Simulation summary

Bi2 Ca1 O6 (P-31m), +1% (0001) biaxial strain, out-of-plane dimension fixed by r²SCAN → energy relative to the unstrained cell 2.727 meV/atom, mean in-plane stress, positive in tension 2.902 GPa
RbK2LaBr6 (R3), -1% biaxial strain in the (0001) plane by r²SCAN → energy relative to the unstrained cell 0.480 meV/atom, mean in-plane stress, positive in tension -0.183 GPa
C1 Si7 (Pmm2), -1.2% axial strain in the [010] direction by LDA → energy relative to the unstrained cell 1.538 meV/atom, uniaxial stress, positive in tension -2.357 GPa
MnCo2Al (Fm-3m), -0.8% biaxial strain in the (001) plane by MACE-MPA-0 (machine-learned potential) → energy relative to the unstrained cell 1.166 meV/atom, mean in-plane stress, positive in tension -1.974 GPa
Bi1 Ca2 O1 Sb1 Sr2 (I4mm), +2% axial strain in the [001] direction by PBEsol → energy relative to the unstrained cell 2.292 meV/atom, uniaxial stress, positive in tension 1.287 GPa
chalcopyrite ZnSnP2 (I-42d), +1.5% uniaxial strain along [110] by r²SCAN → energy relative to the unstrained cell 1.762 meV/atom, uniaxial stress, positive in tension 1.653 GPa
In2 N4 Sc1 Y1 (R3m), -1% axial strain in the [0001] direction by PET-OMat-S (machine-learned potential) → energy relative to the unstrained cell 1.159 meV/atom, uniaxial stress, positive in tension -2.787 GPa
Mg2CuAlSe4 (I-42m), -3% biaxial strain in the (100) plane by SOGGA → energy relative to the unstrained cell 7.745 meV/atom, mean in-plane stress, positive in tension -1.777 GPa
dihafnium sulfide (Hf2S) (P63/mmc), -1.5% biaxial strain parallel to (0001) by MS-B86bl → energy relative to the unstrained cell 6.683 meV/atom, mean in-plane stress, positive in tension -3.536 GPa
In2 S3 Sb2 Se3 (R3m), +2% (0001) biaxial strain, out-of-plane dimension fixed by PET-OMat-S+D3(BJ) (machine-learned potential) → energy relative to the unstrained cell 7.363 meV/atom, mean in-plane stress, positive in tension 2.340 GPa
monocalcium aluminate (CaAl2O4) (P21/m), +1.6% (001) biaxial strain, out-of-plane dimension fixed by SevenNet-0 (machine-learned potential) → energy relative to the unstrained cell 6.288 meV/atom, mean in-plane stress, positive in tension 5.712 GPa
Hf2 In1 N1 (P63/mmc), +1% biaxial strain parallel to (11-20) by PET-MAD-S 1.6 (machine-learned potential) → energy relative to the unstrained cell 2.579 meV/atom, mean in-plane stress, positive in tension 2.450 GPa
anatase-type zirconia, +2.4% biaxial strain parallel to (110) by r²SCAN → energy relative to the unstrained cell 8.777 meV/atom, mean in-plane stress, positive in tension 4.185 GPa
Cl3 Cs2 F1 H2 (Fmm2), -1.2% axial strain in the [100] direction by PET-OMat-S (machine-learned potential) → energy relative to the unstrained cell 0.161 meV/atom, uniaxial stress, positive in tension -0.151 GPa
Hg1 Mg1 S4 Zn2 (R3m), +2.4% biaxial strain parallel to (0001) by LDA+U → energy relative to the unstrained cell 8.473 meV/atom, mean in-plane stress, positive in tension 2.758 GPa
IrO2 (P42/mnm), +2% uniaxial strain along [100] by SevenNet-0 (machine-learned potential) → energy relative to the unstrained cell 1.111 meV/atom, uniaxial stress, positive in tension 1.638 GPa
Al2TeSe4 (I4/m), -3% uniaxial strain along [110], other dimensions held by LDA → energy relative to the unstrained cell 3.626 meV/atom, uniaxial stress, positive in tension -1.682 GPa
LiTiRhPb (F-43m), +0.5% uniaxial strain along [001] by r²SCAN → energy relative to the unstrained cell 0.103 meV/atom, uniaxial stress, positive in tension 0.412 GPa
TeO2 (Fdd2), +1% biaxial strain in the (001) plane by PBEsol → energy relative to the unstrained cell 1.062 meV/atom, mean in-plane stress, positive in tension 1.083 GPa
Bi4 K1 Rb3 Sr4 (I4mm), +3.6% biaxial strain parallel to (001) by PBEsol → energy relative to the unstrained cell 6.654 meV/atom, mean in-plane stress, positive in tension 0.599 GPa
barium cyanamide (BaCN2) (R-3m), -0.5% biaxial strain parallel to (0001) by PET-OMat-S (machine-learned potential) → energy relative to the unstrained cell 0.184 meV/atom, mean in-plane stress, positive in tension -0.307 GPa
Mg1 Se2 Te3 Zn4 (I-4m2), -2.4% axial strain in the [001] direction by r²SCAN → energy relative to the unstrained cell 1.885 meV/atom, uniaxial stress, positive in tension -0.905 GPa
Cd4 S2 Se3 Zn1 (R3m), -2% biaxial strain parallel to (0001) by Stillinger-Weber (force field) → energy relative to the unstrained cell 8.595 meV/atom, mean in-plane stress, positive in tension -2.748 GPa
As1 Ga4 P1 Sb2 (I-4), +0.5% axial strain in the [100] direction by PBEsol → energy relative to the unstrained cell 0.138 meV/atom, uniaxial stress, positive in tension 0.361 GPa
LiAg3I4 (I-42m), +3% biaxial strain in the (001) plane by PBEsol → energy relative to the unstrained cell 2.934 meV/atom, mean in-plane stress, positive in tension 0.468 GPa
B4 P3 Sb1 (P3m1), +1% axial strain in the [1-100] direction by PBEsol+D3(BJ) → energy relative to the unstrained cell 1.056 meV/atom, uniaxial stress, positive in tension 2.685 GPa
AlTe (R-3m), +0.75% biaxial strain in the (0001) plane by PBEsol+D3 → energy relative to the unstrained cell 0.712 meV/atom, mean in-plane stress, positive in tension 0.598 GPa
Mg1 Pb3 Se6 Sn2 (P3m1), shear strain of +1.8% between the [11-20] and [1-100] directions by r²SCAN → energy relative to the unstrained cell 0.738 meV/atom, shear stress 0.482 GPa
Ag1 Ga1 Se4 Zn2 (I-42m), +2.4% axial strain in the [110] direction by PET-OMat-S+D3(BJ) (machine-learned potential) → energy relative to the unstrained cell 2.589 meV/atom, uniaxial stress, positive in tension 1.452 GPa
Er1 Fe2 Si2 (I4/mmm), +1% biaxial strain parallel to (001) by SevenNet-l3i5 (machine-learned potential) → energy relative to the unstrained cell 2.198 meV/atom, mean in-plane stress, positive in tension 2.428 GPa
aluminum antimonide (AlSb), +2.4% (110) biaxial strain, out-of-plane dimension fixed by PET-OMat-S (machine-learned potential) → energy relative to the unstrained cell 12.36 meV/atom, mean in-plane stress, positive in tension 2.572 GPa
Cd4SSe2Te (R3m), -1% biaxial strain in the (10-10) plane by LDA → energy relative to the unstrained cell 1.291 meV/atom, mean in-plane stress, positive in tension -0.744 GPa